First-principles data

We ran r2SCAN meta-GGA on SrIn2Al2 in I4/mmm and found that its occupation n_5s per In atom is 1.1, its In 5s-band center vs. EF (occupied states) is -5.79 eV, its occupation n_5p per In atom is 2.2, its In 5p-band center vs. EF (occupied states) is -3.28 eV, its occupation n_3p per Al atom is 2.4 and its Al 3p-band center vs. EF (occupied states) is -2.98 eV.
We ran r2SCAN+rVV10 on MoTl6Br12 in P-1 and found that its occupation n_6s per Tl atom is 1.8, its Tl 6s-band center vs. EF (occupied states) is -4.13 eV, its occupation n_6p per Tl atom is 1.0, its occupation n_4d per Mo atom is 4.7, its Mo 4d-band center vs. EF (occupied states) is -2.82 eV and its occupation n_4p per Br atom is 5.3.
We ran r2SCAN meta-GGA on TiHf3Sc4N8 in R-3m and found that its occupation n_3d per Sc atom is 1.5, its Sc 3d-band center vs. EF (occupied states) is -4.16 eV, its occupation n_5d per Hf atom is 2.2, its Hf 5d-band center vs. EF (occupied states) is -4.89 eV, its occupation n_3d per Ti atom is 2.4 and its Ti 3d-band center vs. EF (occupied states) is -3.55 eV.
When NbCu2NdSr2O8 in I4/mcm is calculated with r2SCAN+U, the occupation n_5d per Nd atom is 1.3, the normalized first moment of the occupied Nd 5d projected density of states about the VBM is -3.11 eV, the occupation n_3d per Cu atom is 9.2, the normalized first moment of the occupied Cu 3d projected density of states about the VBM is -3.62 eV, the occupation n_4d per Nb atom is 2.6 and the normalized first moment of the occupied Nb 4d projected density of states about the VBM is -4.45 eV.